DFT results

At the SCAN+rVV10 level, Mg6ZnHgSe6Te2 (Cm) shows an energy of mixing from Mg3ZnSe3Te and Mg3HgSe3Te in the Pm structure of -0.27 meV/atom.